| Crystal | Space group | System | Functional | Remark | Result | measured |
|---|---|---|---|---|---|---|
| IrPZr | Pnma | tellurium-on-phosphorus substitution, substitution level 1/8 | MACE-MPA-0 (machine-learned potential) | - | substitution energy 2.50 eV | - |
| Br6Mn2Pb | - | chlorine-on-bromine substitution (next to 3 Mn) in a sheet, substitution level 1/18 | DFT-LDA | - | net spin magnetisation per cell 30 μB; largest on-site spin moment 4.786 μB | - |
| BaGa3In4 | P4/mmm | strontium-on-barium substitution, substitution level 1/4 | PET-OMat-S (machine-learned potential) | - | substitution energy 0.39 eV | - |
| A-type O3Y2 | P-3m1 | - | HSE06 hybrid DFT | - | computed maximum bandgap in the neighbourhood of the Fermi energy 5.789 eV; computed occupied-unoccupied gap 5.789 eV | O3Y2 (Ia-3): band gap 5.6 eV (approximate) |
| BaO6SeSrZn | F-43m | - | LAK | - | effective mass of electrons 0.21 m_0 | - |
| NaBi2 | Fd-3m | K substituting for Na, 6.25% K | AM05 | doubtful | mean density of states in a window of roughly ±0.4 eV centred on EF 0.308 states/eV per atom | - |
| Cr3VW2 | P4/mmm | - | MACE-MPA-0 (machine-learned potential) | - | compression modulus 338 GPa | - |
| PtSSe2Y4 | P2/m | lanthanum-on-yttrium substitution (next to 2 Pt, 1 S and 3 Se), substitution level 1/16 | r2SCAN+SOC | - | mean density of states in a window of roughly ±0.4 eV centred on EF 0.515 states/eV per atom | - |